First-principles data

[r²SCAN+rVV10, for the best-conducting or the mean polarisation] monoclinic ZrICl (P2/m): lowest plasmon energy for the electric field along the most conductive direction or averaged over directions = 2.83 eV
[r²SCAN] tetragonal RbAlSiTe4 (P4/nbm): electronic part of the relative permittivity at the r²SCAN level = 5.53